Computed values

compound  space group  case  method  calculated Eg [eV]
Li2TaAsO6  R3  -  HSE06+D3(BJ)  4.3
CuCoAl2  P4/mmm  on the lattice of TiCoAl2  GGA-PBE  0.0